When the reaction CH3C(CH)O* + O* → CH3C(C)O* + OH* on Ru(10-15) is calculated with harmonic transition-state theory on RPBE//rev-vdW-DF2, the log10 of the forward rate coefficient in s⁻¹ per surface site at 200 °C, for unit coverages of the reactants is 1.4, the log10 of the forward rate coefficient in s⁻¹ per surface site at 300 °C, for unit coverages of the reactants is 3.5, the log10 of the forward rate coefficient in s⁻¹ per surface site at 400 °C, for unit coverages of the reactants is 5.0 and the 300 °C reverse rate constant per site at unit coverages, log10(k/s⁻¹) is -0.5.
When the reaction AlF* + H* → Al* + HF* on Mo(321) is calculated with harmonic transition-state theory on rev-vdW-DF2 (remark: this method missed its lab check on barriers), the log10 of the forward rate coefficient in s⁻¹ per surface site at 200 °C, for unit coverages of the reactants is -10.9, the log10 of the forward rate coefficient in s⁻¹ per surface site at 300 °C, for unit coverages of the reactants is -6.7, the log10 of the forward rate coefficient in s⁻¹ per surface site at 400 °C, for unit coverages of the reactants is -3.7 and the 300 °C reverse rate constant per site at unit coverages, log10(k/s⁻¹) is 10.5.
When the reaction Rh(CO)* → Rh* + CO* on Rh(111) precovered with 9.9 AlCl per nm² (1.01 nm² cell) is calculated with harmonic transition-state theory on rev-vdW-DF2 (remark: this method missed its lab check on clean surfaces' barriers; the surface itself rearranges; the layer rearranges into a higher form than its reference, and a lower one may exist), the log10 of the forward rate constant in s⁻¹ at 200 °C is 1.8, the log10 of the forward rate constant in s⁻¹ at 300 °C is 4.1 and the log10 of the forward rate constant in s⁻¹ at 400 °C is 5.6.
When SiH2I(ads) → SiH2(ads) + I(ads) on tetragonal MoSi2(110) (Mo/Si termination) is calculated with harmonic transition-state theory on RPBE//rev-vdW-DF2, the log10 of the forward rate constant in s⁻¹ at 200 °C is 10.0, the log10 of the forward rate constant in s⁻¹ at 300 °C is 10.6, the log10 of the forward rate constant in s⁻¹ at 400 °C is 10.9 and the 300 °C reverse rate constant per site at unit coverages, log10(k/s⁻¹) is 7.5.